Calculations on La on the Hf site (La_{Hf}) in HfZrO4 in Pc, No. 7 (polar orthorhombic phase, Hf and Zr in alternate (001) planes, charge +2, spin 3/2, about C1 symmetry, nucleus: Zr with 7 O at 2.03 to 2.28 Å, 7.65 Å from the atom with the most spin) with PBEsol on HSE06 geometries (remark: a lower, rearranged state exists; the defect's images may have set the spin's place) yield a CQ(⁹¹Zr) of 22.5 MHz and a net unpaired spin inside the atomic Voronoi polyhedron of 0.008 electrons.

With HSE, we obtain for interstitial Zr (Zr_{i}) in monoclinic ZrO2 in P21/c, No. 14 (charge +1, spin 1/2, about C1 symmetry, nucleus: Zr with 7 O at 2.13 to 2.44 Å and 2 Zr at 2.57 to 2.76 Å, part of the defect and with the most spin) (remark: not checked against measurements) a CQ(⁹¹Zr) of -52.8 MHz and an asymmetry of the EFG tensor of 0.43.